Q: What does rev-vdW-DF2 give for the reaction Ir(cod)(Cp)* → Ir(Cp)* + cod* on Ir(111) precovered with 5.6 NH per nm² (1.61 nm² cell, cod: 1,5-cyclooctadiene) (remark: this method missed its lab check on clean surfaces' barriers; the layer has a lower arrangement that the search missed; the search may have missed a lower arrangement of the layer; DFT didn't follow the whole path; it binds differently on the clean surface; the clean surface's value is doubtful)?
A: The energy of the transition state less that on the clean surface, both relative to the gas is 0.69 eV.

Q: What does ωB97M-V//r2SCAN+rVV10 give for the reaction Ti* + 2 BBr3(g) → [2 B in Ti's place, with 2 Br adsorbed]* + TiBr4(g) at a top Ti atom (originally bonded to 5 O) on unmodified anatase TiO₂(101) (1.55 nm² surface cell) (remark: not checked against measurements)?
A: The reaction energy of the conversion is -3.03 eV.

Task: estimate the HSE06 ΔSCF on r2SCAN geometries result for an O atom (neighbours Zn at 2.08 Å (which has 5 O), In at 2.10 Å (6 O), In at 2.14 Å (6 O), In at 2.30 Å (6 O)) in amorphous indium gallium zinc oxide with an atomic ratio of In:Ga:Zn = 4:1:1 (sample 5, generated by quenching, no defect introduced) (remark: not checked against measurements; a learned potential made the glass).
Answer: core-level O 1s binding-energy shift (relative to its element's mean in the defect-free film) -0.38 eV

Task: estimate the DFT-HSE06 result for substitutional calcium on the gallium site complexed with an interstitial lithium atom in beta-gallium sesquioxide in #12 (charge +1, spin 1/2, on the Ga site with 6 O at a mean 2.00 Å, about C1 symmetry, nucleus: O with 3 Ga at 1.86 to 1.95 Å, 2.77 Å from the atom with the most spin).
Answer: principal ¹⁷O hyperfine value (smallest in size) -0.22 MHz, principal ¹⁷O hyperfine value (middle in size) -0.51 MHz, principal ¹⁷O hyperfine value (largest in size) -21.4 MHz and core-polarization part of the isotropic ¹⁷O hyperfine coupling 5.57 MHz

Task: estimate the HSE06 ΔSCF on r2SCAN geometries result for an O atom (neighbours Ga at 1.83 Å (which has 4 O), Ga at 1.91 Å (5 O), Zn at 1.91 Å (4 O); 1.79 Å from the defect) at an O vacancy (charge +2; the missing O was bonded to 1 In, 1 Ga and 1 Zn; nearest metals Zn at 1.7 Å, Ga at 1.9 Å, In at 2.3 Å, Ga at 3.5 Å and Ga at 3.8 Å) in amorphous In-Ga-Zn oxide (In:Ga:Zn = 2:3:1) (remark: not checked against measurements; a learned potential made the glass; without the cell's charged background, about 0.2 eV higher per unit of positive charge).
Answer: core-level O 1s binding-energy shift (relative to its element's mean in the defect-free film) 0.54 eV

Q: What does binary-encounter-Bethe (BEB) theory on Hartree-Fock orbitals with an ωB97M-V threshold give for gaseous SeCl(NHMe) (name: chloro(methylamido)selenium) (remark: this method missed its lab check)?
A: The peak total electron-impact ionization cross section is 12.1 Å².

Q: What does r2SCAN on r2SCAN+rVV10 geometries give for a surface Ti atom (bonded to 8 Si, and to N of the adsorbate; 0.1 Å above the adsorbate-free surface's top heavy atom) beside intact adsorbed W(NtBu)2(NMe2)2 on clean (001) face of TiSi₂ in the C54 structure (adsorption density 0.64 nm⁻²) (remark: the thin slab distorts; the surface is metastable, as it has a lower form; partly dissociated, with a bond stretched by over 18%; a bond of the surface opens)?
A: The Bader charge of Ti (ground state) is 1.41 e and the Bader charge of Ti (with the core hole, counting its charge) is 1.01 e.

Q: What does DFT-r2SCAN give for Si at the coincidence interface of Mo(110) with N-terminated WC-type TaN(0001) (one solute atom per 1.05 nm², matched at 15:14 surface cells, rotated by 0.4°, TaN strained by 1.4% and -0.7%) (remark: this method missed its lab check; an idealized interface, with no sites tried inside the TaN; the fracture surfaces are metastable)?
A: The Rice-Wang change in the work of separation per solute atom (negative if embrittling) (solute on the TaN fracture surface) is -0.95 eV and the change in the work of separation per area (solute on the TaN fracture surface) is -0.14 J/m².

Q: What does ωB97M-V//ωB97X-D3(BJ) give for the gas-phase ligand exchange Co(acac)2 + BCl₃ → Co(acac)Cl + BCl₂OC(CH₃)(CHC(CH₃)(O)) (acac: acetylacetonate)?
A: The Eckart tunneling factor at the highest transition state (100 °C) is 1, the Eckart tunneling factor at the highest transition state (200 °C) is 1, the Eckart tunneling factor at the highest transition state (300 °C) is 1 and the Eckart tunneling factor at the highest transition state (400 °C) is 1.

Q: What does r2SCAN ΔSCF give for an In atom (with a share of the trapped electrons; neighbours O at 2.20, 2.29, 2.30, 2.37 and 2.38 Å; nearest metal Ga at 2.80 Å; 2.0 Å from the defect) at an O vacancy with one H 3.3 Å away (charge -1; as H on metal; the missing O was bonded to 2 Ga and 1 Zn; the metals nearest to the vacant site are Ga at 1.6 Å, In at 2.0 Å, Ga at 2.2 Å, Zn at 3.3 Å and In at 3.7 Å) in amorphous indium gallium zinc oxide with an atomic ratio of In:Ga:Zn = 10:1:1 (remark: not checked against measurements; a learned potential made the glass; it may ionize in a larger cell; metals trap two of the electrons, and in HSE06 such forms are almost never as stable as charge +1; includes a lasting rearrangement of the glass; without the cell's charged background, about 0.2 eV higher per unit of positive charge)?
A: The core-level In 3d binding-energy shift (relative to its element's mean in the defect-free film) is -0.17 eV.

Q: What does rev-vdW-DF2 give for the reaction Al(CH3)3* → Al(CH3)2* + CH3* on Al/Rh-terminated RhAl(110) precovered with 5.9 Cl per nm² (1.01 nm² cell) (remark: this method puts whole depositions too far uphill; the layer rearranges into a higher form than its reference, and a lower one may exist)?
A: The reaction energy (each species adsorbed separately) is -0.42 eV.

Task: estimate the DD-PBE0 on HSE06 geometries result for substitutional aluminum on the tin site complexed with substitutional nitrogen on the oxygen site in cassiterite (tin(IV) oxide) (charge -1, spin 1/2, about C2v symmetry, nucleus: Al with 5 O at 1.92 to 1.97 Å and 1 N at 2.03 Å, part of the defect, 2.03 Å from the atom with the most spin) (remark: the isotropic part lacks core polarization).
Answer: isotropic ²⁷Al hyperfine coupling a -24.2 MHz and axial ²⁷Al hyperfine coupling b (A∥ = a + 2b) 0.59 MHz